When the (30-1) surface of Mg2Cd2TeSe3 (C2) is calculated with r²SCAN, the surface formation energy is 0.42 J/m2.

We ran r2SCAN+rVV10 on the Li2ReBr6(001) surface (C2/m, monoclinic) and found that its surface formation energy is 0.11 J/m2.